Simulation summary

Formula, Symmetry, Method, Remark, Electron effective mass [mₑ]
ZrSrTeO6, P312, r²SCAN, -, 0.58
In2TlKCl4, P2/m, DFT-LDA, doubtful, 0.37
AgBaI2Br, C2, r²SCAN, -, 0.32
Zn2Ge2PAs3, C2, r2SCAN+D3(BJ), doubtful, 0.07
K5BrI4, I4/mmm, PBEsol+D3(BJ), -, 0.34
KNaTe, P-62m, BEEF-vdW, -, 0.21
HfCdAg2S2Te2, Fmm2, HSE, doubtful, 0.69
NaGaGeS4, I-4, GGA-PBEsol, -, 0.42
ordered PbS0.4Te0.6, C2/m, HSE, -, 0.15
Ti2PbSnO6, I4mm, GGA-PBEsol, doubtful, 0.93
Ca2AlBiO6, I4/m, r2SCAN+D3(BJ), -, 0.42
ordered In0.8Al0.2As, I-4m2, HSE, -, 0.05
InGa2Al2P3Sb2, Cm, r2SCAN+D3(BJ), -, 0.40
GaLiGeSeS3, P1, GGA-PBEsol, -, 0.87
Hg2Li2Fr2Te3Se, C2, GGA-PBEsol, -, 0.09
Zn2AgBO4, I-42m, GGA-PBEsol, -, 0.28
AlGaLi2O4, I-4, WC, -, 0.43
InNaCs2Br3Cl3, Fmm2, DFT-LDA, -, 0.35
Al2Be2Si2P3N3, P1, optPBE-vdW, -, 0.51
Ra2Mg4Se3S3, C2, MVS, -, 0.43
kesterite ZnAg2SiSe4, -, r2SCAN+rVV10, -, 0.13
Ga2AlPO7, Cm, r²SCAN, -, 0.40
In2BaTeSe3, C2, r2SCAN+SOC, -, 0.34
Cd2La4SrBaO10, I422, GGA-PBEsol, doubtful, 0.52
ZrBaN2, I-42d, GGA-PBEsol, -, 0.41
Ba2TlO3Br, P4/nmm, HSE, -, 0.28
PtBr2ClI, C2/m, r2SCAN+D3(BJ), -, 0.57
LuK3Br6, C2/m, r²SCAN, -, 0.40
BaTaNbF6, P312, GGA-PBEsol, -, 0.29
SnGa2MgN4, Pmm2, mBJ, -, 0.22
Sr2MnTeO6, Fm-3m, HSE12, not the ground state, 0.34
Bi2Au2K2RbCs, Pm, r2SCAN+D3(BJ)-ATM, -, 0.27